HfNCl [R-3m] by HSE06+D3 => magnetic moment 0.00 μB per atom
Ba2SrWO6 [P21/c, no. 14] by DFT (r2SCAN) => formation energy -3.00 eV per atom
NbWCl6F2 [Imm2, no. 44] by r2SCAN+rVV10 => formation energy -1.67 eV per atom
RbCd3V3O11 [P21/c, no. 14] by DFT (r2SCAN) => formation energy -2.19 eV per atom
Pb2MgTeO6 [R-3] by DFT (r2SCAN) => electron effective mass 0.63 electron masses
BaCu9P2 [I4/mmm, no. 139], wavelength: 800, thickness: 10 by DFT (r2SCAN) => yellowness b* 10, chroma C* 11, share of sunlight that a flat surface absorbs 33 %, transmittance of daylight through a film 10 nm thick 51 %, width of the hyperbolic range of photon energy 0.00 eV, contrast of the reflectance between polarisations at 800 nm 3 points
Nb5B8Cl2 [R-3m, no. 166] by DFT (r2SCAN) => lowest plasma frequency of any direction 1.20 eV, highest plasma frequency of any direction 6.16 eV, root-mean-square Fermi velocity 5.74 10⁵ m/s, resistivity times mean free path 12.1 10⁻¹⁶ Ω m², resistivity times mean free path, along the best axis 8.4 10⁻¹⁶ Ω m², resistivity times mean free path, along the worst axis 118.6 10⁻¹⁶ Ω m²
K2NbVO6 [C2/m, no. 12] by DFT-PBEsol => density 3.41 g/cm³
NaCo2AuO4 [P-6m2, no. 187], temperature: 300 by Boltzmann equation in PET-MAD (on a structure that the potential relaxed and DFT didn't) => mean lattice thermal conductivity at 300 K by the Boltzmann equation in a learned potential 36.90 W/(m K), lattice thermal conductivity in its best direction at 300 K by the Boltzmann equation in a learned potential 52.40 W/(m K), lattice thermal conductivity in its worst direction at 300 K by the Boltzmann equation in a learned potential 5.80 W/(m K), ratio of the best direction's lattice thermal conductivity to the worst's at 300 K by the Boltzmann equation in a learned potential 8.96, mean lattice thermal conductivity with one isotope of each element at 300 K by the Boltzmann equation in a learned potential 36.90 W/(m K), mean width of the phonons, as a share of their frequency, at 300 K by the Boltzmann equation in a learned potential 0.6 %
BaPtSb [P-6m2] by linear response in PBEsol => electron-phonon coupling λ 0.83
Cd3W4Se8Br6 [P312, no. 149] by r2SCAN+rVV10 => calculated Kane energy of the transition across the least direct gap 3.06 eV
TcAlGe [C2/m, no. 12] by DFT (r2SCAN) => density 7.69 g/cm³, energy above competing phases 37 meV/atom, cohesive energy 5.00 eV/atom